reaction Al(N(CH3)2)3* → Al(N(CH3)2)2* + N(CH3)2* on Al-terminated θ-CuAl2(001); optB88-vdW//rev-vdW-DF2 (remark: this method puts whole depositions too far uphill); reaction energy for separately adsorbed reactants and products: 0.06 eV
amorphous SiO2 with 4.1 OH per nm², reaction O-H* + (O)2GaMe* → (O)3Ga* + CH4 (later ligand exchange; following O-H* + GaMe3 → O-GaMe2* + CH4 and then O-H* + O-GaMe2* → (O)2GaMe* + CH4; the grafted Ga is bonded to two O of the surface), 1.45 nm² cell; HSE06-D3(BJ)//r2SCAN+rVV10 (remark: not checked against measurements; may be largely strain; one patch of a glass that a learned potential made); energy of reaction to the separated products: 1.55 eV; energy of reaction to the adsorbed products (desorption not included): 1.28 eV; ΔE_des of the gaseous product: 0.27 eV
amorphous Si3N4 with 4.3 F and 4.3 NH per nm², etch step (*N)3SiF + HCl(g) → (*N)2SiClF + *NH (HCl breaking the Si-N back bond), at the Si that starts bonded to F at 1.58, N at 1.73, N at 1.77 and N at 1.80 Å, whose 1.77 Å bond breaks, 1.16 nm² cell; HSE06-D3(BJ)//r2SCAN+rVV10 (remark: not checked against measurements; its edge-sharing tetrahedra may be unusually reactive; one patch of a glass that a learned potential made; one site of one small amorphous model; the surface is metastable, as it has a lower form); energy change on forming the product from the separated reactants: 0.08 eV
a-TiO2, reaction Ti-O + HF → Ti-F + H-O of one molecule with one Ti-O bond, at one 1.79 Å bond picked for a low product, with the attacked Ti bonded to 5 O, and the leaving O to 2 Ti at an angle of 138° to the bond; r2SCAN on r2SCAN+rVV10 geometries (remark: the same calculation in r2SCAN+rVV10 missed its lab check on reaction energies; a learned potential made the glass; other bonds change too; the search is unsure in glasses with a metal; the attacked bond doesn't fully break); reaction energy relative to the gas-phase molecule and the pristine glass (negative = exothermic): -1.15 eV
cleavage of hydrogen from surface-bound NH2, with NH and H both staying adsorbed, on Al3Ti(110) terminated by aluminum; rev-vdW-DF2 (remark: not checked against measurements); reaction energy for separately adsorbed reactants and products: -0.17 eV
the reaction AlCpCl2* → AlCpCl* + Cl* on Al/Sc-terminated Al3Sc(111); optB88-vdW//rev-vdW-DF2 (remark: this method puts whole depositions too far uphill); reaction energy for separately adsorbed reactants and products: -0.09 eV
clean (10-10) surface of AlN, reaction Sc (adatom) + Al (top layer) → Sc (top layer) + Al (adatom) (an adatom's exchange into the top layer), 1.23 nm² cell; r2SCAN+rVV10 (remark: not checked against measurements); E_rxn: -0.29 eV; reaction energy to the product at the most stable site found: -0.42 eV
the reaction Rh(C2H4)* → Rh* + C2H4* on Si-terminated MnP-type RhSi(011) (axes b < a < c); optB88-vdW//rev-vdW-DF2 (remark: this method puts whole depositions too far uphill); reaction energy for separately adsorbed reactants and products: 0.47 eV
the reaction CH3* → CH2* + H* on Mo(110) precovered with 7.1 CH3 per nm², 1.12 nm² cell; r2SCAN+rVV10//rev-vdW-DF2 (remark: not checked against measurements; the layer rearranges into a higher form than its reference, and a lower one may exist); reaction energy for separately adsorbed reactants and products: -0.47 eV
pristine Ru(0001), reaction Mo(PhEt)2 → C16H19Mo* + H* (by C-H scission; Mo(PhEt)2 = bis(ethylbenzene)molybdenum), 1.01 nm² cell; rev-vdW-DF2//r2SCAN+rVV10 (remark: not checked against measurements; a structure isn't fully relaxed); annealed-surface reaction energy, separated reactants to adsorbed products: -3.22 eV
*CH2CHCH2 → *CH2CHCH + *H over Ir(111); rev-vdW-DF2 (remark: not checked against measurements); reaction energy for separately adsorbed reactants and products: -0.10 eV
amorphous Al2O3 with 7.2 OH per nm², reaction O-H* + MoO2Cl2 → O-MoO2Cl* + HCl at a full inhibitor layer of trichloro(propyl)silane (bound by Si(nPr)Cl3 + H* → SiC3H7Cl2* + HCl; 2.7 per nm²), less one molecule per cell,, 1.11 nm² cell; optB88-vdW//r2SCAN+rVV10 (remark: not checked against measurements; one patch of a glass that a learned potential made; the slab has a lower form); reaction energy to the adsorbed products, relative to the separated reactants: -0.95 eV; ΔE_r for non-interacting reactants going to non-interacting products: -0.39 eV
AlH(acac)* → AlH* + acac* on Ni(111), acac: acetylacetonate; rev-vdW-DF2 (remark: this method puts whole depositions too far uphill); reaction energy for separately adsorbed reactants and products: 1.40 eV
amorphous HfO2 with 6.7 OH per nm², reaction O-H* + AlCl3 → O-AlCl2* + HCl (first ligand exchange), 1.19 nm² cell; r2SCAN+rVV10 (remark: not checked against measurements; one patch of a glass that a learned potential made); energy change on going from the separated reactants to the separated products: -1.67 eV; reaction energy at the most stable site found, from separated reactants to separated products: -1.97 eV; ΔE_rxn from the separated reactants to the adsorbed products, prior to desorption: -2.17 eV; ΔE_des of the gaseous product: 0.50 eV
reaction TiBr4* + Si* → TiBr3* + SiBr* on Si-terminated TiSi(210) (axes b < c < a); rev-vdW-DF2 (remark: this method puts whole depositions too far uphill); reaction energy for separately adsorbed reactants and products: 0.00 eV
Al–Br scission in adsorbed Al(CH3CH(CH2)CH3)2Br yielding surface-bound Al(CH3CH(CH2)CH3)2 and Br fragments on Al-terminated γ-TiAl(110); r2SCAN+rVV10//rev-vdW-DF2 (remark: this method puts whole depositions too far uphill; the slab's lower magnetic state isn't used); reaction energy for separately adsorbed reactants and products: 0.10 eV
low-k organosilicate glass (SiCOH) with a 1:3 CH3:Si ratio (Si30C10O55H30 supercell), reaction Si-CH3 + H2 → Si-H + CH4 of one molecule with one Si-CH3 bond, lowest found in a search over such bonds; rev-vdW-DF2 on r2SCAN+rVV10 geometries (remark: the same calculation in r2SCAN+rVV10 missed its lab check on reaction energies; the glass is a bond-switching model); reaction energy E_rxn (w.r.t. the isolated molecule and bare glass, by-product outgassed, negative if downhill): -0.16 eV
pristine Cu(111), reaction [C4H9S]* + RuCp2 → C5H5* + [C4H9S]Ru(C5H5) (RuCp2 = bis(cyclopentadienyl)ruthenium) at a full inhibitor layer of butanethiol (bound by BuSH → C4H9S* + ½ H2; 6.1 per nm²), less one molecule per cell,, 1.48 nm² cell; r2SCAN+rVV10 (remark: not checked against measurements); ΔE_r for non-interacting reactants going to non-interacting products: 2.83 eV
decomposition of SiI2* into SiI* and I* over Ni/Si-terminated NiSi(010) (lattice constants ordered b < a < c); RPBE//rev-vdW-DF2 (remark: not checked against measurements); reaction energy for separately adsorbed reactants and products: -0.42 eV
the reaction CH2CH* → CH2C* + H* on Sc/Si-terminated ScSi(010) (axes c < a < b); RPBE//rev-vdW-DF2 (remark: not checked against measurements); reaction energy for separately adsorbed reactants and products: 0.31 eV
bare CoSi2(111), ending in a Si-Co-Si trilayer, etch step ClF3(g) → Cl (on 1 Co and 1 Si) + 3 F (each on 1 Si) (ClF3 breaking its Cl-F bond), 1.10 nm² cell; rev-vdW-DF2//r2SCAN+rVV10 (remark: not checked against measurements; other bonds change too); energy of the product relative to the separated reactants: -11.01 eV
bare TiN(100) slab, reaction SiH3(NSi2H6) → SiH3* + NSi2H6*, 1.16 nm² cell; optB88-vdW//r2SCAN+rVV10 (remark: not checked against measurements; the product isn't quite the equation's); reaction energy to the adsorbed products, relative to the separated reactants: -1.61 eV
elementary step SiH3SiH2SiH2* + * → SiH2SiH2* + SiH3* on Si-terminated Mo3Si(110); RPBE//rev-vdW-DF2 (remark: not checked against measurements; an adsorbate has partly split); reaction energy for separately adsorbed reactants and products: -0.88 eV
pristine W(110), reaction CoCp(CO)2 → Co(C5H5)(CO)* + CO* (CoCp(CO)2 = dicarbonyl(cyclopentadienyl)cobalt), 1.13 nm² cell; RPBE//r2SCAN+rVV10 (remark: not checked against measurements); annealed-surface reaction energy, separated reactants to adsorbed products: -2.88 eV